Computed values

Within r2SCAN+U, Fe2VO5 (#15) (transition: Néel) is found to have an energy cost of spin disorder of 51 meV per spin, a local magnetic moment ratio m_disordered/m_ordered of 100 % and a P(spin-disordered) − P(spin-ordered) of 0.5 GPa.